First-principles data

Crystal  System  Theory  Remark  Result
low-cristobalite SiO2(101) with 4.9 single silanol groups per square nanometre  reaction O-MoCl4* + iPrOH → O-MoCl3(OiPr)* + HCl (co-reactant's ligand exchange; following O-H* + MoCl5 → O-MoCl4* + HCl; the grafted Mo is bonded to one O of the surface), surface supercell of 1.63 nm²  transition-state theory on HSE06-D3(BJ)//r2SCAN+rVV10 with a CCSD(T) cluster correction  r2SCAN+rVV10 missed its lab check on barriers; the products lie above the transition state  log₁₀ of the first-order rate constant for reaction from the adsorbed state, in s⁻¹, at 100 °C 1.8; log₁₀ of the first-order rate constant for reaction from the adsorbed state, in s⁻¹, at 200 °C 4.0; log₁₀ of the first-order rate constant for reaction from the adsorbed state, in s⁻¹, at 300 °C 5.5; log₁₀ of the first-order rate constant for reaction from the adsorbed state, in s⁻¹, at 400 °C 6.5
Si0.5Ge0.5(001)-(2×1) at the Si in-plane lattice parameter (ε = −2.0%), otherwise clean  reaction H* + H* → H2(g) (recombinative desorption) at neighbouring atoms of two dimers in one row (Si-H and Si-H), surface supercell of 2.36 nm²  transition-state theory on HSE06-D3(BJ)//r2SCAN+rVV10  r2SCAN+rVV10 missed its lab check on barriers; a higher saddle may lie on the way; its electronic state is in doubt; one random arrangement of the alloy  log10 of the rate constant in s⁻¹ at 400 °C -6.0; log10 of the rate constant in s⁻¹ at 600 °C -1.3; log10 of the rate constant in s⁻¹ at 800 °C 1.6; log10 of the rate constant in s⁻¹ at 1000 °C 3.6